Calculated properties

Within transition-state theory on optB88-vdW//r²SCAN+rVV10, the reaction O-H* + Y(MeCp)3 → O-Y(MeCp)2* + MeCpH (Y(MeCp)3 = tris(methylcyclopentadienyl)yttrium) at a full inhibitor layer of (dimethylamino)trimethylsilane (bound by SiMe3(NMe2) + H* → SiC3H9* + C2H7N; 2.5 per nm²), less one molecule per cell, on amorphous HfO$_2$ surface bearing 6.7 OH groups per nm² (1.19 nm² surface unit cell, gas-phase pressure of 10 Pa) (remark: not checked against measurements; one patch of a glass that a learned potential made; with estimated vibrations) is found to have a log10 of the net turnover frequency in s⁻¹ at 150 °C, neglecting competing reactions of -2.3, a log10 of the net turnover frequency in s⁻¹ at 250 °C, neglecting competing reactions of -1.9 and a log10 of the net turnover frequency in s⁻¹ at 350 °C, neglecting competing reactions of -2.1. Within transition-state theory on optB88-vdW//r²SCAN+rVV10, the reaction O-[C3H9Si]* + LaCp3 → O-La(C5H5)2* + [C3H9Si]C5H5 (LaCp3 = tris(cyclopentadienyl)lanthanum) at a full inhibitor layer of (dimethylamino)trimethylsilane (bound by SiMe3(NMe2) + H* → SiC3H9* + C2H7N; 2.8 per nm²), less one molecule per cell, on amorphous SiO$_2$ surface bearing 4.1 OH groups per nm² (1.45 nm² surface unit cell, gas-phase pressure of 10 Pa) (remark: not checked against measurements; one patch of a glass that a learned potential made; the slab has a lower form; with estimated vibrations) is found to have a log10 of the net turnover frequency in s⁻¹ at 150 °C, neglecting competing reactions of -24.7, a log10 of the net turnover frequency in s⁻¹ at 250 °C, neglecting competing reactions of -19.9 and a log10 of the net turnover frequency in s⁻¹ at 350 °C, neglecting competing reactions of -17.1. The reaction Ru(cymene)(chd) → C16H21Ru* + H* (by C-H scission; Ru(cymene)(chd) = (1,3-cyclohexadiene)(p-cymene)ruthenium) at a full inhibitor layer of bis(dimethylamino)dimethylsilane (bound by SiMe2(NMe2)2 → SiC6H17N2* + ½ H2; 1.9 per nm²), less one molecule per cell, on bare Ru(0001) (1.57 nm² cell, gas at 10 Pa) was studied in transition-state theory on rev-vdW-DF2//r²SCAN+rVV10 (remark: not checked against measurements; a spectator ligand has slipped on or left its metal; assumes that the H is carried off; from a constrained structure, not a true saddle; the top may be a constrained point on the way into the layer; with estimated vibrations), where its log10 of the net turnover frequency in s⁻¹ at 150 °C, neglecting competing reactions equals 0.4, its log10 of the net turnover frequency in s⁻¹ at 250 °C, neglecting competing reactions equals -0.2 and its log10 of the net turnover frequency in s⁻¹ at 350 °C, neglecting competing reactions equals -0.6. Within transition-state theory on rev-vdW-DF2//r²SCAN+rVV10, the reaction [C6H6N]* + Ru(chd)(CO)3 → [C6H6N]Ru(chd)(CO)2* + CO (Ru(chd)(CO)3 = tricarbonyl(1,3-cyclohexadiene)ruthenium) at a full inhibitor layer of aniline (bound by aniline → C6H6N* + ½ H2; 4.5 per nm²), less one molecule per cell, on clean TiN (100) facet (1.78 nm² surface unit cell, gas-phase pressure of 10 Pa) (remark: not checked against measurements; a spectator ligand has slipped on or left its metal; an unconfirmed saddle; the separated products may be too high; with estimated vibrations) is found to have a log10 of the net turnover frequency in s⁻¹ at 150 °C, neglecting competing reactions of -26.3, a log10 of the net turnover frequency in s⁻¹ at 250 °C, neglecting competing reactions of -21.7 and a log10 of the net turnover frequency in s⁻¹ at 350 °C, neglecting competing reactions of -18.5.